Formula, Symmetry, Case, Functional, Remark, Density of states at the Fermi level [states/eV per atom]
ZrTiSe4, P2/m, "sheet, 3 layers", PBE+D2, -, 0.162
PtRu2GaAl2, Cmmm, "(100) surface, 6.4 Å film", LDA, -, 0.681
PdAg2, Immm, "(001) surface, 8.6 Å film", PBE, -, 0.279
tetragonal Zr₂CN, "P4/mmm, No. 123", "(110) surface, thickness t = 13.8 Å", PBEsol, -, 0.255
cubic Mg-Ti-Ag-Tl compound MgTiAgTl, "F-43m, No. 216", "(110) surface, thickness t = 9.6 Å", PBE, doubtful, 0.779
monoclinic FeTi₂S₂Se₂, "C2/m, No. 12", "(110) surface, thickness t = 9.7 Å", r2SCAN, doubtful, 0.660
tetragonal SnCuO₂ (tin copper oxide), "P4mm, No. 99", "atomically thin sheet, thickness of 2 layers", r2SCAN+D3(BJ)-ATM, -, 0.209
fluorite-type CoSi2, Fm-3m, "(111) surface, 15.5 Å film", PBE, -, 0.486
orthorhombic HfMoP₂ (hafnium molybdenum phosphide), "Imm2, No. 44", "(010) surface, thickness t = 5.1 Å", PBEsol, -, 0.788
monoclinic Cs-K compound CsK₄, "C2/m, No. 12", "(010) surface, thickness t = 14.7 Å", WC, doubtful, 0.596
alpha-molybdenum disilicide, -, "(110) surface, thickness t = 13.5 Å", PBE, -, 0.310